{"formula": "InGaZnO₄ in a low-density amorphous state at 5.24 g/cm³", "case": "O atom (bonded to 2 In, 1 Ga and 1 Zn; 3.71 Å from the defect) at interstitial H (charge +1; as a hydroxyl; nearest metals In at 2.6 Å, In at 2.6 Å, In at 2.9 Å, Ga at 3.1 Å and In at 3.1 Å)", "xc": "DFT-r2SCAN", "remark": "not checked against measurements; a learned potential made the glass; without the cell's charged background, about 0.2 eV higher per unit of positive charge; with the core hole its sign may differ", "initial-state O 1s binding-energy shift (relative to its element's mean in the defect-free film) [eV]": -0.18, "initial-state O 1s binding-energy shift (relative to the same atom without the defect) [eV]": 0.08}